Simulation summary

With r²SCAN+rVV10, we obtain for the Mg_{i} defect in ordered GeSe0.75S0.25 [P-1] (chemically ordered alloy) (remark: the guest may have taken a host atom's site) a magnesium Bader net charge at a total defect charge of 0 of 1.63 e. With r²SCAN+rVV10, we obtain for the Mg_{Ga} defect in ordered Ga0.5Al0.5Sb [P-4m2] (chemically ordered alloy) a magnesium Bader net charge at a total defect charge of -1 of 1.54 e.